Simulation summary

Formula  Space group  Method  Formation enthalpy [eV/atom]  experiment
CaMn2PtO6  Cmmm, No. 65  r²SCAN+U  -2.0  -
WO3  R3c  r²SCAN+rVV10  -2.3  WO3 (yellow, P21/c): formation enthalpy = -840 kJ/mol (298 K)
Li2ThF6  I4/m, No. 87  DFT-HSE06  -3.7  -
LiZnCrF6  P312, No. 149  r²SCAN+U  -2.9  -